Computed values

NaPt3B (P6/mmm), (10-11) surface, ending in 3 Pt over B by r2SCAN meta-GGA => work function 4.86 eV